First-principles data

According to HSE06 ΔSCF on r²SCAN+rVV10 geometries, a surface Ti atom (bonded to 6 O, and to O of the adsorbate; 3.9 Å below the adsorbate-free surface's top heavy atom) beside adsorbed atomic O on hydroxylated anatase TiO2(001) surface (4.7 terminal OH/nm²) (coverage 0.78 × 10¹⁴ cm⁻²) (remark: the real surface's full reconstruction is left out; a bond of the surface opens; less sure for a transition metal in a compound) has a core-level Ti 2p3/2 binding-energy shift (relative to the substrate's own line) of -0.09 eV.
According to RPBE ΔSCF on r²SCAN+rVV10 geometries, a surface Ti atom (bonded to 8 Si, and to N of the adsorbate; 0.1 Å above the adsorbate-free surface's top heavy atom; one of 2 alike) beside intact adsorbed Sn(NMe2)4 on bare TiSi2 (001) substrate (C54 phase) (coverage 0.64 × 10¹⁴ cm⁻²) (remark: its lab check passed, but had no case like this; the thin slab distorts; the surface is metastable, as it has a lower form; partly dissociated, with a bond stretched by over 18%; at best metastable, as a reacted form is lower) has a core-level Ti 2p3/2 binding-energy shift (relative to the substrate's own line) of 0.84 eV.
At the r²SCAN ΔSCF on r²SCAN+rVV10 geometries level, a Ti atom (in C6H18N3Ti; bonded to 3 N, and to 3 N of the surface) of the adsorbed product of the step N-Ti(NEtMe)3* + NH3 → N-Ti(NH2)(NEtMe)2* + HNEtMe (earlier: Ti(NEtMe)4 binds at N-H and loses NEtMe as HNEtMe) on fully NH-covered TiN(111), with NH on the N sites that continue the bulk lattice (coverage 1.08 × 10¹⁴ cm⁻²) (remark: not checked against measurements; an idealized termination; the product may have lower forms; less sure for a transition metal in a compound) shows a core-level Ti 2p3/2 binding-energy shift (relative to Ti bonded to 4 N in gaseous Ti(NEtMe)4, after adding the adsorbate-free surface's work function) of -2.21 eV, an initial-state part of the Ti 2p3/2 shift (relative to Ti bonded to 4 N in gaseous Ti(NEtMe)4, after adding the adsorbate-free surface's work function) of 0.23 eV and a final-state (screening) part of the Ti 2p3/2 shift (relative to Ti bonded to 4 N in gaseous Ti(NEtMe)4, after adding the adsorbate-free surface's work function) of -2.44 eV.